DFT results

originally adsorbate-free bixbyite Y₂O₃(111) following oxygen-to-bromine exchange (4.6 O removed per nm², 2 Br added per O removed), cell area 1.94 nm²
functional: r2SCAN+rVV10
remark: a rebuilt layer, which a real surface needn't reach
mean q_Bader(Y) before modification, lifted surface Y bonded to 4 added Br atoms: 2.21 e
mean q_Bader(Y) after modification, lifted surface Y bonded to 4 added Br atoms: 2.06 e

Ge(110), H-capped at every top Ge atom, with Cl in place of 4.4 H per nm², cell area 1.36 nm²
functional: r2SCAN+rVV10
mean net atomic charge (Bader) before modification, surface Ge that gains 1 added Cl neighbours: 0.31 e
Q_Bader (mean, after modification) of surface Ge bonded to 1 added Cl: 0.46 e
d_bb(Ge–Ge), mean over intact back bonds, before modification, surface Ge bonded to 1 added Cl: 2.433 Å
post-modification average Ge–Ge back-bond distance (unbroken bonds) at surface Ge sites with 1 added Cl: 2.427 Å

bare Ru(0001) following iodine adsorption, 4.0 × 10¹⁴ cm⁻² I added, cell area 0.76 nm²
functional: r2SCAN+rVV10
mean net atomic charge (Bader) before modification, surface Ru that gains 1 added I neighbours: -0.06 e
Q_Bader (mean, after modification) of surface Ru bonded to 1 added I: 0.02 e
d_bb(Ru–Ru), mean over intact back bonds, before modification, surface Ru bonded to 1 added I: 2.656 Å
post-modification average Ru–Ru back-bond distance (unbroken bonds) at surface Ru sites with 1 added I: 2.661 Å

OH-terminated a-Ta₂O₅ with 0.8 HCl/nm² adsorbed (rearranged structure), cell area 1.27 nm²
functional: r2SCAN+rVV10
remark: one patch of a glass that a learned potential made; the starting surface has a lower form
mean net atomic charge (Bader) before modification, surface Ta that gains 1 added Cl neighbours: 2.96 e
Q_Bader (mean, after modification) of surface Ta bonded to 1 added Cl: 2.99 e
mean Ta–O back-bond length before modification, for back bonds that stay intact, surface Ta bonded to 1 of the added Cl: 1.958 Å
final mean length of surviving Ta–O back bonds at surface Ta coordinated by 1 added Cl: 2.009 Å

HCl-treated bixbyite In₂O₃(111) (bare before treatment, 6.8 HCl/nm² adsorbed), cell area 1.78 nm²
functional: r2SCAN+rVV10
remark: a rebuilt layer, which a real surface needn't reach
mean net atomic charge (Bader) before modification, surface In that gains 1 added Cl neighbours: 1.89 e
Q_Bader (mean, after modification) of surface In bonded to 1 added Cl: 1.95 e
mean In–O back-bond length before modification, for back bonds that stay intact, surface In bonded to 1 of the added Cl: 2.149 Å
final mean length of surviving In–O back bonds at surface In coordinated by 1 added Cl: 2.182 Å

(0001) surface of hexagonal La₂O₃, initially bare, after adsorbing 7.5 HCl per square nanometre, cell area 1.20 nm²
functional: r2SCAN+rVV10
remark: a rebuilt layer, which a real surface needn't reach
mean net atomic charge (Bader) before modification, surface O that gains 1 added H neighbours: -1.39 e
Q_Bader (mean, after modification) of surface O bonded to 1 added H: -1.33 e
mean O–La back-bond length before modification, for back bonds that stay intact, surface O bonded to 1 of the added H: 2.468 Å
final mean length of surviving O–La back bonds at surface O coordinated by 1 added H: 2.555 Å

rearranged form of fluorinated α-Al2O3(1-102), with terminal F and bridging F, after adsorbing 1.6 HF per nm², cell area 1.22 nm²
functional: r2SCAN+rVV10
remark: a rebuilt layer, which a real surface needn't reach
mean q_Bader(Al) before modification, lifted surface Al bonded to 1 added F atoms: 2.62 e
mean q_Bader(Al) after modification, lifted surface Al bonded to 1 added F atoms: 2.62 e
mean length of the intact back bonds to F before the modification (lifted surface Al bonded to 1 F of the added atoms): 1.801 Å
mean length of the intact back bonds to F after the modification (lifted surface Al bonded to 1 F of the added atoms): 1.741 Å

initially bare GaAs(110), after adsorbing 4.4 HBr per nm², 1.35 nm² cell
functional: r2SCAN+rVV10
mean net atomic charge (Bader) before modification, surface Ga that gains 1 added Br neighbours: 0.68 e
Q_Bader (mean, after modification) of surface Ga bonded to 1 added Br: 0.97 e
mean Ga–As back-bond length before modification, for back bonds that stay intact, surface Ga bonded to 1 of the added Br: 2.416 Å
final mean length of surviving Ga–As back bonds at surface Ga coordinated by 1 added Br: 2.437 Å

siloxane-bridged (0001) surface of α-quartz SiO₂, initially bare, after substitution of 2 F for each of 3.5 O atoms per nm², cell area 1.44 nm²
functional: r2SCAN+rVV10
remark: a rebuilt layer, which a real surface needn't reach
mean q_Bader(Si) before modification, lifted surface Si bonded to 1 added F atoms: 3.35 e
mean q_Bader(Si) after modification, lifted surface Si bonded to 1 added F atoms: 3.36 e
average length on the unmodified surface of the back bonds to O that stay intact, for surface Si later lifted and bonded to 1 added F: 1.606 Å
average length of the intact Si–O back bonds after surface modification (lifted surface Si bonded to 1 added F): 1.625 Å

initially clean (100) surface of ZrN after 7.2 N per nm² have each been replaced by 2 O, cell area 0.84 nm²
functional: r2SCAN+rVV10
remark: a rebuilt layer, which a real surface needn't reach
mean net atomic charge (Bader) before modification, surface Zr that gains 1 added O neighbours: 1.91 e
Q_Bader (mean, after modification) of surface Zr bonded to 1 added O: 2.06 e
mean Zr–N back-bond length before modification, for back bonds that stay intact, surface Zr bonded to 1 of the added O: 2.288 Å
final mean length of surviving Zr–N back bonds at surface Zr coordinated by 1 added O: 2.281 Å

a-Si₃N₄ with F and NH in a rearranged structure, after HF adsorption at 3.4 per nm², cell area 1.16 nm²
functional: r2SCAN+rVV10
remark: a rebuilt layer, which a real surface needn't reach; one patch of a glass that a learned potential made
mean q_Bader(Si) before modification, lifted surface Si bonded to 1 added F atoms: 3.24 e
mean q_Bader(Si) after modification, lifted surface Si bonded to 1 added F atoms: 3.31 e
average length on the unmodified surface of the back bonds to N that stay intact, for surface Si later lifted and bonded to 1 added F: 1.744 Å
average length of the intact Si–N back bonds after surface modification (lifted surface Si bonded to 1 added F): 1.706 Å

4H-SiC(000-1), with one H on each top C atom, after adsorbing 2.0 H per nm², 0.98 nm² cell
functional: r2SCAN+rVV10
remark: a rebuilt layer, which a real surface needn't reach; on the hexagonally stacked one of this polytype's two terraces
mean net atomic charge (Bader) before modification, surface C that gains 1 added H neighbours: -2.89 e
Q_Bader (mean, after modification) of surface C bonded to 1 added H: -2.17 e
mean C–Si back-bond length before modification, for back bonds that stay intact, surface C bonded to 1 of the added H: 1.884 Å
final mean length of surviving C–Si back bonds at surface C coordinated by 1 added H: 1.866 Å

bare Al(100) following iodine adsorption, 9.4 × 10¹⁴ cm⁻² I added, cell area 1.27 nm²
functional: r2SCAN+rVV10
remark: a rebuilt layer, which a real surface needn't reach
mean q_Bader(Al) before modification, lifted surface Al bonded to 3 added I atoms: 0.00 e
mean q_Bader(Al) after modification, lifted surface Al bonded to 3 added I atoms: 1.59 e
pre-modification mean bond distance of intact back bonds to Al for lifted surface Al coordinated by 3 added I: 2.821 Å
⟨d_Al–Al⟩ of intact back bonds on the modified surface (lifted surface Al bearing 3 added I): 2.744 Å

initially bare Si0.5Ge0.5(100), with buckled dimers (p(2×2)), after adsorbing 3.3 O per nm², 1.23 nm² cell
functional: r2SCAN+rVV10
remark: a rebuilt layer, which a real surface needn't reach; one random arrangement of the alloy
mean net atomic charge (Bader) before modification, surface Si that gains 1 added O neighbours: 0.15 e
Q_Bader (mean, after modification) of surface Si bonded to 1 added O: 0.92 e
average length of intact back bonds to Ge and Si before modification, for surface Si that bonds to 1 added O: 2.400 Å
average length of intact back bonds to Ge and Si after modification, for surface Si bonded to 1 added O: 2.382 Å